DFT results

[DFT (PBEsol)] Nb_3 on bare Ge(100)-p(2×2) with tilted (buckled) dimers, lowest total energy among the structures sampled, no cluster-surface reaction (remark: the same calculation in r2SCAN+rVV10 missed its lab check; may include a change of the surface itself; an atom lies within the surface; rests on an intact structure that is metastable against reacting with the surface; the program warned about an electronic state; the flat form isn't level): energy to detach one atom as an isolated adatom = 0.85 eV
[DFT (PBEsol)] monolayer MoSe₂ with an adsorbed Nb_6 cluster, lowest total energy among the structures sampled, no cluster-surface reaction (remark: the same calculation in r2SCAN+rVV10 missed its lab check; the program warned about an electronic state): energy to detach one atom as an isolated adatom = 3.58 eV, binding energy per atom against free atoms (positive if bound) = 5.38 eV
[RPBE] Ru_4 on NH-terminated TiN(111), NH filling every site of the next N layer, lowest total energy among the structures sampled, no cluster-surface reaction (remark: the same calculation in r2SCAN+rVV10 missed its lab check; a much lower form counts as reacted only by a slightly stretched bond; the intact adatom is only metastable; rests on an intact structure that is metastable against reacting with the surface; an idealized termination): energy to detach one atom as an isolated adatom = 1.56 eV
[r2SCAN+rVV10] Ni_6 supported on β-Si₃N₄ (10-10) with 4.5 NH₂ per nm² and 4.5 NH per nm², lowest total energy among the structures sampled, no cluster-surface reaction (remark: this method missed its lab check; may include a change of the surface itself; an atom lies within the surface; rests on an intact structure that is metastable against reacting with the surface): energy to detach one atom as an isolated adatom = 1.63 eV